DFT results

* PrIr3Be2 (P6/mmm, hexagonal): r2SCAN, for the best-conducting or the mean polarisation (remark: above a zero of ε1 at 3.59 eV that is too damped to count) lowest plasmon energy (best-conducting or mean polarization) 7.93 eV
* zirconium cobalt hydride (ZrCoH3) (Cmcm, orthorhombic), wavelength: 633, thickness: 10: r2SCAN, for the best-conducting or the mean polarisation (remark: above a zero of ε1 at 0.38 eV that is too damped to count) lowest plasmon energy (best-conducting or mean polarization) 19.35 eV
* Pr2Nd3Se6 (C2/m): r2SCAN, for the best-conducting or the mean polarisation lowest plasmon energy (best-conducting or mean polarization) 1.88 eV
* MoRu3 (P-6m2, hexagonal): r2SCAN, for the best-conducting or the mean polarisation (remark: above a zero of ε1 at 1.17 eV that is too damped to count) lowest plasmon energy (best-conducting or mean polarization) 10.95 eV
* Zr3GeO (Cmcm, orthorhombic): r2SCAN, for the best-conducting or the mean polarisation (remark: above a zero of ε1 at 1.79 eV that is too damped to count) lowest plasmon energy (best-conducting or mean polarization) 17.28 eV
* Mn3Al5 (I4/mmm, tetragonal): r2SCAN, for the best-conducting or the mean polarisation (remark: above a zero of ε1 at 0.61 eV that is too damped to count) lowest plasmon energy (best-conducting or mean polarization) 17.42 eV
* YZnSn (P63/mmc), wavelength: 633, thickness: 10: r2SCAN+rVV10, for the best-conducting or the mean polarisation (remark: above a zero of ε1 at 0.47 eV that is too damped to count) lowest plasmon energy (best-conducting or mean polarization) 13.79 eV
* SrIrIn2 (Cmcm, orthorhombic): r2SCAN+rVV10, for the best-conducting or the mean polarisation (remark: above a zero of ε1 at 1.50 eV that is too damped to count) lowest plasmon energy (best-conducting or mean polarization) 12.07 eV
* dizirconium silicide (Zr2Si) (I4/mcm, tetragonal): r2SCAN, for the best-conducting or the mean polarisation (remark: above a zero of ε1 at 2.34 eV that is too damped to count) lowest plasmon energy (best-conducting or mean polarization) 17.62 eV
* YNi3Si2 (Imma): r2SCAN, for the best-conducting or the mean polarisation (remark: above a zero of ε1 at 1.44 eV that is too damped to count) lowest plasmon energy (best-conducting or mean polarization) 17.48 eV
* hexagonal Laves phase zirconium dialuminide: r2SCAN, for the best-conducting or the mean polarisation (remark: above a zero of ε1 at 0.59 eV that is too damped to count) lowest plasmon energy (best-conducting or mean polarization) 16.49 eV
* Sc3Cu (Pnma, orthorhombic): r2SCAN, for the best-conducting or the mean polarisation (remark: above a zero of ε1 at 3.64 eV that is too damped to count) lowest plasmon energy (best-conducting or mean polarization) 12.90 eV
* TbFeB (Pnma, orthorhombic), wavelength: 633, thickness: 10: r2SCAN, for the best-conducting or the mean polarisation (remark: above a zero of ε1 at 1.44 eV that is too damped to count) lowest plasmon energy (best-conducting or mean polarization) 15.25 eV
* Fe13Ga3 (Amm2, orthorhombic): r2SCAN, for the best-conducting or the mean polarisation (remark: above a zero of ε1 at 6.04 eV that is too damped to count) lowest plasmon energy (best-conducting or mean polarization) 16.35 eV
* CaAu6Bi2 (P3m1, trigonal): r2SCAN+rVV10, for the best-conducting or the mean polarisation (remark: above a zero of ε1 at 0.27 eV that is too damped to count) lowest plasmon energy (best-conducting or mean polarization) 11.27 eV
* Ta4CN (C2/m, monoclinic), wavelength: 633, thickness: 10: r2SCAN, for the best-conducting or the mean polarisation (remark: above a zero of ε1 at 1.50 eV that is too damped to count) lowest plasmon energy (best-conducting or mean polarization) 22.44 eV
* Y2NiZn (P2_1/m, monoclinic): r2SCAN, for the best-conducting or the mean polarisation (remark: above a zero of ε1 at 4.82 eV that is too damped to count) lowest plasmon energy (best-conducting or mean polarization) 13.23 eV
* ScNiSn (Pnma, orthorhombic): r2SCAN, for the best-conducting or the mean polarisation (remark: above a zero of ε1 at 1.13 eV that is too damped to count) lowest plasmon energy (best-conducting or mean polarization) 15.44 eV
* Ta2Cr2C3 (C2/m), wavelength: 633, thickness: 10: PBEsol, for the best-conducting or the mean polarisation (remark: above a zero of ε1 at 0.47 eV that is too damped to count) lowest plasmon energy (best-conducting or mean polarization) 22.69 eV
* UHf3N4 (R-3m): r2SCAN, for the best-conducting or the mean polarisation (remark: above a zero of ε1 at 3.35 eV that is too damped to count) lowest plasmon energy (best-conducting or mean polarization) 17.02 eV
* La3Ir3O11 (Pn-3): r2SCAN, for the best-conducting or the mean polarisation (remark: above a zero of ε1 at 0.62 eV that is too damped to count) lowest plasmon energy (best-conducting or mean polarization) 12.06 eV
* CaPdIn (P-62m, hexagonal): r2SCAN+rVV10, for the best-conducting or the mean polarisation lowest plasmon energy (best-conducting or mean polarization) 10.44 eV
* telluropalladinite (Pd9Te4): r2SCAN, for the best-conducting or the mean polarisation (remark: above a zero of ε1 at 4.89 eV that is too damped to count) lowest plasmon energy (best-conducting or mean polarization) 16.20 eV
* KPd2Pb2 (I4/mmm): r2SCAN, for the best-conducting or the mean polarisation (remark: above a zero of ε1 at 1.16 eV that is too damped to count) lowest plasmon energy (best-conducting or mean polarization) 7.92 eV
* TaNb2VTe8 (R3m, rhombohedral): r2SCAN, for the best-conducting or the mean polarisation (remark: above a zero of ε1 at 0.33 eV that is too damped to count) lowest plasmon energy (best-conducting or mean polarization) 18.03 eV
* TbMn4Al8 (I4/mmm, tetragonal): r2SCAN, for the best-conducting or the mean polarisation (remark: above a zero of ε1 at 0.52 eV that is too damped to count) lowest plasmon energy (best-conducting or mean polarization) 17.00 eV
* La2Zn3Al6 (P-62m): r2SCAN, for the best-conducting or the mean polarisation (remark: above a zero of ε1 at 0.77 eV that is too damped to count) lowest plasmon energy (best-conducting or mean polarization) 13.49 eV
* Ti4C3N (R-3m): r2SCAN, for the best-conducting or the mean polarisation (remark: above a zero of ε1 at 1.27 eV that is too damped to count) lowest plasmon energy (best-conducting or mean polarization) 12.19 eV
* Sc3IrZn2 (Cmmm): r2SCAN, for the best-conducting or the mean polarisation (remark: above a zero of ε1 at 2.13 eV that is too damped to count) lowest plasmon energy (best-conducting or mean polarization) 13.47 eV
* Y2In2Te (R-3m, rhombohedral): r2SCAN, for the best-conducting or the mean polarisation (remark: above a zero of ε1 at 2.79 eV that is too damped to count) lowest plasmon energy (best-conducting or mean polarization) 13.31 eV
* Sc2Si (Pnma, orthorhombic): r2SCAN, for the best-conducting or the mean polarisation (remark: above a zero of ε1 at 0.58 eV that is too damped to count) lowest plasmon energy (best-conducting or mean polarization) 15.10 eV
* C36 MgNi2: r2SCAN+rVV10, for the best-conducting or the mean polarisation (remark: above a zero of ε1 at 3.73 eV that is too damped to count) lowest plasmon energy (best-conducting or mean polarization) 11.42 eV